ZnPdLa2 (No. 11), (010) facet, 9.2 Å thick film; r²SCAN; density of states within about 0.2 eV of the Fermi level 0.771 states/eV per atom